First-principles data

* Ru<sub>2</sub>CoNiSi<sub>8</sub> [P2/m, no. 10]: r2SCAN+rVV10 (remark: doubtful: it includes the strain energy of another functional's geometry) energy of formation -0.34 eV/atom
* HfZrSe4 [P21/c]: PBE energy of formation -1.25 eV/atom